Calculated properties

Ta6NiRh (Pm-3) | r2SCAN meta-GGA | imaginary part of the dielectric constant due to interband transitions at 3 eV: 17 | imaginary part of the dielectric constant due to interband transitions at 5 eV: 9.3